DFT results

Within SevenNet-0 (machine-learned potential), the V(Zr)^{0} defect in Hf3Zr2N5 (#166) (30-atom simulation cell, with respect to the elemental phases) is found to have a ΔE_f of 2.7 eV. Br substituting for S (next to 3 V) in WVS4 (P-6m2) (1 in 16) was studied in DFT-LDA, where its near-Fermi-level density of states (DOS, window half-width ≈ 0.4 eV) equals 0.316 states/eV per atom. The H(i)^{0} defect in 1T-titanium(IV) telluride (#164) (27-atom supercell, Te-rich conditions) was studied in r²SCAN+D3(BJ), where its ΔE_f equals 0.8 eV. Within r2SCAN meta-GGA, Y2CuGa8 (#65) is found to have a lattice parameter along the a axis of 6.069 Å, a unit-cell edge length b of 6.083 Å and a lattice parameter c of 10.90 Å. The (11-20) surface of KYS2 (#166) (slab thickness = 8.1 Å) was studied in HSE06 hybrid DFT, where its calculated smallest direct gap equals 3.537 eV. The S(C) defect in Zr2AlC MAX phase (#194) (1 out of 8) was studied in DFT (PBEsol), where its lattice parameter along the a axis equals 3.322 Å, its lattice parameter c equals 14.45 Å, its avg. dopant–NN distance (6 neighbors) equals 2.422 Å and its volume change per atom equals 1.378 %. Within DFT (PBEsol), the (110) surface of calcium dihydride (#225) (slab thickness = 5.7 Å) is found to have an E_vac − E_CBM of 1.8 eV. Within HSE06@PBE, a sheet of Al2TeSe (R3m) (3 layers) is found to have a calculated energy band gap of 1.7 eV.